DFT results

Sc2Se3 in R-3m, sheet, 1 layer by DFT (LDA) → E<sub>vac</sub> − E<sub>CBM</sub> 5.11 eV
rhombohedral RuTlF<sub>6</sub>(11-20) slab in R-3m, 3.9 Å thick film by DFT-PBEsol → E<sub>vac</sub> − E<sub>CBM</sub> 6.42 eV
monoclinic SrGeN<sub>2</sub>(001) slab in P2<sub>1</sub>/c, 7.9 Å thick film by DFT-r2SCAN → E<sub>vac</sub> − E<sub>CBM</sub> 1.69 eV
monoclinic ordered In<sub>0.5</sub>Al<sub>0.5</sub>P<sub>0.25</sub>Sb<sub>0.75</sub>(010) slab in Cm, 4.4 Å thick film by DFT (LDA) → E<sub>vac</sub> − E<sub>CBM</sub> 3.82 eV